First-principles data

| formula | space group | system | functional | remark | mean electron effective mass [electron masses] | experiment |
|---|---|---|---|---|---|---|
| TiGaCl6 | R3 | - | optB88-vdW | doubtful | 5.10 | - |
| CaF2 | Fm-3m | - | revPBE | - | 0.56 | - |
| Li2 Nb1 O6 Ta1 | #146 | +2.4% uniaxial strain along [0001] | LDA | - | 1.10 | - |
| Al1 H6 Li1 Na2 | #225 | -1% uniaxial strain along [110] | PBEsol | doubtful | 0.43 | - |
| Br1 Cs1 Ge1 I2 | #47 | +2% biaxial strain in the (001) plane, other dimensions held | r2SCAN | - | 0.22 | - |
| In2GaP3 | P3m1 | +0.5% biaxial strain in the (0001) plane | PBEsol | - | 0.07 | - |
| Ge1 O4 Si1 | #65 | on the lattice of SnSiO4 | r2SCAN | - | 0.25 | - |
| SnGeN2 | Ima2 | +1.5% biaxial strain in the (001) plane, other dimensions held | PBEsol | - | 0.26 | - |
| C2 K2 Pt1 | #164 | - | PBEsol | - | 0.26 | - |
| SbSCl | Pnma | - | LDA | - | 0.71 | - |
| Ge1 O8 Ti1 Zr2 | #8 | - | BLYP | - | 1.48 | - |
| In1 Sb1 Se1 Te2 | - | atomically thin sheet | PBE | - | 0.30 | - |
| Na3YF6 | Fm-3m | - | PBEsol | - | 0.60 | - |
| Ge1 O8 Sn3 | #12 | - | PBEsol | - | 0.18 | - |
| PbTiO3 | Amm2 | - | PBE | - | 0.99 | - |
| Pb2ZrSnO6 | P4mm | - | LDA | - | 0.34 | - |
| Cd1 Mg1 Se2 Te2 Zn2 | #35 | - | PBE | - | 0.10 | - |
| K1 Nb2 O6 Rb1 | #123 | +1.6% uniaxial strain along [001], other dimensions held | r2SCAN | doubtful | 0.42 | - |
| O5 Sn1 W1 | #9 | -3% uniaxial strain along [010] | TPSS | doubtful | 1.35 | - |
| Al2 Ga1 N2 P1 | #4 | on the lattice of GaAl2N2As | WC | - | 0.21 | - |
| Mo1 O4 W1 | #187 | - | r²SCAN+rVV10 | - | 0.64 | - |
| S1 Te1 Zn2 | #115 | - | PBE | - | 0.11 | - |
| Ga1 In1 S1 Se1 | #156 | -1.5% biaxial strain in the (0001) plane | PBE+D3(BJ) | - | 0.13 | - |
| AgLi7O4 | Cm | on the lattice of NaLi7O4 | PBEsol | - | 0.66 | - |
| germanium carbide | #156 | -4.5% biaxial strain in the (0001) plane | r²SCAN+D3(BJ) | - | 0.64 | - |
| hafnium zirconate | #166 | on the lattice of HfTiO4 | vdW-DF | - | 0.81 | - |
| 6H-carborundum | #186 | +1.5% biaxial strain in the (0001) plane | GLLB-SC | - | 0.47 | unstrained SiC (6H, P63mc): electron mass = 0.61 m_e |
| Y₂CdS₄ thiospinel | - | -3% biaxial strain in the (001) plane | PBEsol | - | 0.22 | - |
| Al1 As3 B2 | #44 | - | PBEsol | - | 0.33 | - |
| SnZnS2 | P-6m2 | - | WC | - | 0.86 | - |
| Al2 As3 Ga2 P1 | #8 | - | r2SCAN | - | 0.10 | - |
| Al2 Ga1 N4 Sc1 | #111 | - | GLLB-SC | - | 0.30 | - |